LiNiPtSb (101) surface (space group P4/nmm), no spin
functional: DFT (PBEsol)
remark: perhaps lowered by a distortion
surface energy γ: 1.0 J m-2

AcTiO3 (121) surface (space group Pnma)
functional: r2SCAN meta-GGA
surface energy γ: 1.1 J m-2

Cu2GaBS4 (110) surface (space group I-4)
functional: r2SCAN meta-GGA
surface energy γ: 0.5 J m-2

Ru2SiS4 (100) surface (space group Fd-3m)
functional: r2SCAN meta-GGA
surface energy γ: 0.9 J m-2

In2GeS (102) surface (space group I-42d)
functional: r2SCAN meta-GGA
surface energy γ: 0.6 J m-2

Zr3B3N (0001) surface (space group R3m)
functional: r2SCAN meta-GGA
surface energy γ: 1.8 J m-2

VSi2 (021) surface (space group Ccce)
functional: r2SCAN meta-GGA
surface energy γ: 2.1 J m-2

Ga3GeSbAs2 (010) surface (space group Pmn21)
functional: r2SCAN+rVV10
surface energy γ: 0.7 J m-2

ordered ZnTe0.8Se0.2 (11-21) surface (space group P3m1)
functional: r2SCAN+rVV10
surface energy γ: 0.4 J m-2

CsCu4S3 (space group P4/mmm), (101) surface
functional: r2SCAN+rVV10
surface energy γ: 0.5 J m-2

YBi7Au4O18 (space group P1), (001) surface
functional: r2SCAN meta-GGA
surface energy γ: 0.4 J m-2

SrHg4Cd (21-30) surface (space group P-6)
functional: r2SCAN meta-GGA
surface energy γ: 0.5 J m-2

Rb3LuGe2O7 (11-20) surface (space group P63/mmc)
functional: r2SCAN meta-GGA
surface energy γ: 0.9 J m-2

ZnGaAl2 (0001) surface (space group R3m)
functional: r2SCAN+rVV10
surface energy γ: 0.7 J m-2

Ca2Pb (space group Pnma), (102) surface
functional: r2SCAN meta-GGA
surface energy γ: 0.7 J m-2

ZrAg2 (103) surface (space group I4/mmm)
functional: r2SCAN meta-GGA
surface energy γ: 1.5 J m-2

ordered Ta0.5Nb0.5Co3 (110) surface (space group Fm-3m)
functional: r2SCAN meta-GGA
surface energy γ: 2.8 J m-2

Hf3Ge (110) surface (space group P42/n)
functional: r2SCAN meta-GGA
surface energy γ: 1.9 J m-2

Pt7Al3O6 (space group P-3m1), (10-10) surface
functional: r2SCAN meta-GGA
surface energy γ: 1.6 J m-2

ordered In0.5Al0.5F2 (010) surface (space group Pnma)
functional: r2SCAN meta-GGA
remark: may be polar
surface energy γ: 1.6 J m-2

CaZnSnP2 (space group P63mc), (10-10) surface
functional: r2SCAN+rVV10
surface energy γ: 0.9 J m-2

AlB2-type ZrB2 (space group P6/mmm), (10-12) surface
functional: r2SCAN meta-GGA
surface energy γ: 3.5 J m-2

Tl2Ru2O7 pyrochlore (211) surface
functional: r2SCAN meta-GGA
surface energy γ: 1.1 J m-2

HgCd2Te2Se (310) surface (space group Cmc21)
functional: r2SCAN+rVV10
surface energy γ: 0.3 J m-2